Simulation summary

We ran r²SCAN on the (013) surface of CsSbTeO6 (Imma) (remark: may be polar) and found that its surface formation energy is 1.24 J m⁻². When the (112) tetragonal Fe6AlGe surface (P4/mmm) is calculated with r²SCAN, the surface formation energy is 1.98 J m⁻².